{"formula": "SiP2OF2", "sg": "P1", "xc": "r²SCAN+rVV10", "enthalpy of formation [eV atom⁻¹]": -2.15}
{"formula": "Cs2Br3Cl3", "sg": "P21/m", "xc": "r²SCAN+rVV10", "enthalpy of formation [eV atom⁻¹]": -1.28}
{"formula": "KNbCl6", "sg": "F-43m", "xc": "r²SCAN+rVV10", "enthalpy of formation [eV atom⁻¹]": -1.77}
{"formula": "CsCdSb", "sg": "P4/nmm", "xc": "r²SCAN+rVV10", "enthalpy of formation [eV atom⁻¹]": -0.54}
{"formula": "cubic Ba2YTaO6", "xc": "HSE06", "enthalpy of formation [eV atom⁻¹]": -3.29}
{"formula": "Ba2ZrTiO6", "sg": "Amm2", "xc": "r²SCAN", "enthalpy of formation [eV atom⁻¹]": -3.50}
{"formula": "CdN2", "sg": "Pnnm", "case": "spin polarization neglected", "xc": "r²SCAN+rVV10", "enthalpy of formation [eV atom⁻¹]": 0.41}
{"formula": "V2MoO8", "sg": "P1", "xc": "r²SCAN", "enthalpy of formation [eV atom⁻¹]": -2.31}
{"formula": "ScRh2B2", "sg": "P31", "xc": "r²SCAN", "enthalpy of formation [eV atom⁻¹]": -0.71}
{"formula": "vacancy-ordered double perovskite Cs2SnBr6", "sg": "Fm-3m", "xc": "r²SCAN+rVV10", "enthalpy of formation [eV atom⁻¹]": -1.46}
{"formula": "Li2TiCl6", "sg": "C2/m", "xc": "r²SCAN+rVV10", "enthalpy of formation [eV atom⁻¹]": -2.00}
{"formula": "SrPt3As", "sg": "P4mm", "xc": "GGA-PBE", "enthalpy of formation [eV atom⁻¹]": -0.70}